Q: What does hybrid DFT (HSE06) give for CoRbCl3 [Pm-3m, #221]?
A: The V/N is 24.4 Å³/atom.

Q: What does DFT (r2SCAN) give for Co2Y2H7 [C2/m, #12]?
A: The V/N is 8.7 Å³/atom.

Q: What does r2SCAN+U give for CrFe5O8 [C2/m, #12]?
A: The magnetization M is 0.43 μ_B/atom.

Q: What does r2SCAN+rVV10 give for Tl2RbSbF6 [Cm, #8]?
A: The magnetization M is 0.00 μ_B/atom.